Calculated properties

compound; symmetry; system; theory; remark; result; experiment
Cr2Ga2GeO8; C2/m; -; r²SCAN; -; largest local magnetic moment (spin contribution) 2.860 Bohr magnetons; -
NdGdV2O6; P4/mmm; -; HSE06; -; largest local magnetic moment (spin contribution) 6.991 Bohr magnetons; -
Ni2SbO5; I4_1/amd; -; PBE+U; -; largest local magnetic moment (spin contribution) 1.690 Bohr magnetons; -
FeHf2NbO8; Cmm2; -; WC; -; largest local magnetic moment (spin contribution) 3.956 Bohr magnetons; -
MnTe; F-43m; under 3 GPa; r²SCAN; -; largest local magnetic moment (spin contribution) 4.454 Bohr magnetons; MnTe (NiAs type, P63/mmc) at ambient pressure: ordered moment 5 μB (for Mn)
cubic CoZrF6; -; -; HSE03; -; largest local magnetic moment (spin contribution) 2.682 Bohr magnetons; -
Cu2FeSnS4; Fmm2; biaxially strained by +1.5% in the (100) plane; LDA; -; "largest local magnetic moment (spin contribution) 2.738 Bohr magnetons; total energy per atom referenced to zero strain 3.142 meV per atom; mean biaxial stress (tension positive) 1.898 GPa"; -
CuFeV4O12; P-1; +1% uniaxial strain along [100], other dimensions held; LDA; -; "largest local magnetic moment (spin contribution) 3.394 Bohr magnetons; total energy per atom referenced to zero strain 0.239 meV per atom; uniaxial stress (tension positive) 0.731 GPa"; -
TiNbO4; P-42_1m; -; HSE03; -; largest local magnetic moment (spin contribution) 0.546 Bohr magnetons; -
maricite-type NaMnPO4; -; biaxially strained by -0.5% in the (100) plane; r²SCAN; not the ground state; "largest local magnetic moment (spin contribution) 4.192 Bohr magnetons; total energy per atom referenced to zero strain 0.260 meV per atom; mean biaxial stress (tension positive) -0.708 GPa"; -
CaMnCO5; Cm; -; r²SCAN; -; largest local magnetic moment (spin contribution) 3.320 Bohr magnetons; -
Ca3Os2MnO9; Cmcm; -; r²SCAN; -; largest local magnetic moment (spin contribution) 4.210 Bohr magnetons; -
KBiV2O7; Pmc2_1; -; r²SCAN; -; largest local magnetic moment (spin contribution) 0.000 Bohr magnetons; -
YMn2O4; C2/c; -; PBE; not the ground state; largest local magnetic moment (spin contribution) 3.844 Bohr magnetons; -
TiRuO4; Pmn2_1; uniaxial strain ε = -0.75% along [001]; PBE; -; largest local magnetic moment (spin contribution) 0.129 Bohr magnetons; -
AuNiF4; Cmmm; -; PBE+U; -; largest local magnetic moment (spin contribution) 1.810 Bohr magnetons; -